First-principles data

1. tetragonal rutile stannic oxide, C at the O position (C_O), charge -1, spin 1/2, about C2v symmetry, nucleus: Sn with 6 O at 1.99 to 2.08 Å, 4.72 Å from the atom with the most spin: DD-PBE0 on HSE06 geometries (remark: the isotropic part lacks core polarization) isotropic ¹¹⁹Sn hyperfine coupling constant A_iso 39.3 MHz, ¹¹⁹Sn dipolar hyperfine coupling T (A∥ = a_iso + 2T) 0.75 MHz